Computed values

the [Cu(SO₄)(OH)]²⁻ anion in water (linear, singlet, ligand bound by 1 sulfuryl O; ligand, in any protonation state: sulfate) was studied in B3LYP-D4/C-PCM with 12 explicit outer waters, where its mean bond length from Cu to the ligand's sulfuryl O equals 1.893 Å, its mean bond length from Cu to hydroxide equals 1.859 Å, its number of hydrogen bonds donated to the outer waters equals 0.00 and its number of hydrogen bonds accepted from the outer waters equals 8.